First-principles data

Within r2SCAN meta-GGA, Ba2UCoO6 [Fm-3m, #225] is found to have a net moment of 0.3 μB per atom.

Within DFT (PBEsol), MgMoF6 [Fm-3m] is found to have a net moment of 0.2 μB per atom.

Co2CuAl [P4/mmm, #123] (fixed Ru2CuAl cell) was studied in DFT (PBEsol), where its net moment equals 0.4 μB per atom.

FeCo6Ga3 [P21/m, #11] (-1.5% [100] uniaxial strain) was studied in DFT (PBEsol), where its net moment equals 0.9 μB per atom.

Mn2Ga2Si [P-3m1, #164] (under biaxial strain of -3% in the (0001) plane, other dimensions fixed) was studied in r2SCAN meta-GGA, where its net moment equals 0.9 μB per atom.

Within r2SCAN meta-GGA, NbFe2 [Fd-3m, #227] is found to have a net moment of 1.5 μB per atom.

CeLi2In [Fm-3m] was studied in PBEsol+SOC, where its net moment equals 0.2 μB per atom.

Mn4FeGa [C2/m, #12] was studied in r2SCAN meta-GGA, where its net moment equals 2.8 μB per atom.

Within r2SCAN meta-GGA, La4Ni3PtO10 [P-1, #2] ((001) in-plane biaxial strain of -2%) is found to have a net moment of 0.2 μB per atom.

Pt2Fe5Pd3 [P2/m] was studied in HSE06 hybrid DFT, where its net moment equals 1.9 μB per atom.

Mn2Pd4InSb [R-3m, #166] was studied in HSE06 hybrid DFT, where its net moment equals 1.2 μB per atom.

CsCl-type USb was studied in DFT (PBEsol), where its net moment equals 1.4 μB per atom.

PuNTe [P4/nmm] (+3% biaxial strain in the (001) plane, other dimensions held) was studied in DFT (PBEsol), where its net moment equals 1.2 μB per atom.

MnAt2 [C2/m, #12] was studied in HSE06+D3(BJ), where its net moment equals 0.0 μB per atom.

SrBiFeNbO6 [R3] (-2.25% biaxial strain in the (0001) plane, other dimensions held) was studied in DFT (PBEsol), where its net moment equals 0.4 μB per atom.

Within DFT (PBEsol), Fe5CoRh2 [I4/mmm, #139] ((001) in-plane biaxial strain of -2.25%) is found to have a net moment of 2.2 μB per atom.

MnCoPd2Ni8 [P-1, #2] ((001) in-plane biaxial strain of +2.4%) was studied in r2SCAN meta-GGA (remark: doubtful: the run may have ended in a false, metastable or unconverged electronic or spin state), where its net moment equals 1.0 μB per atom.

MnFe3PdNi [Pm, #6] was studied in DFT-LDA, where its net moment equals 1.4 μB per atom.

Within HSE06 hybrid DFT, Co2PtNi [Pmmm] is found to have a net moment of 1.3 μB per atom.

Within PBEsol+SOC, Np3Te4 [I-43d, #220] is found to have a net moment of 1.7 μB per atom.

Within MS2, PtNi [R-3m, #166] is found to have a net moment of 0.6 μB per atom. In experiments on PtNi (disordered, Fm-3m), the saturation moment per atom is 0.25 μB (disordered, vibrating sample magnetometer).

hexagonal Gd2O3 [P-3m1, #164] ((10-10) in-plane biaxial strain of +0.5%) was studied in r2SCAN meta-GGA, where its net moment equals 2.8 μB per atom.

Within HSE12, PuGe [Pnma, #62] is found to have a net moment of 2.9 μB per atom.

Within SOGGA, MnAlGe [Pmmn, #59] (magnetic configuration: parallel) is found to have a net moment of 0.6 μB per atom. Experiment gives MnAlGe (Cu2Sb type, P4/nmm) a saturation moment per atom of 0.567 μB (spontaneous moment).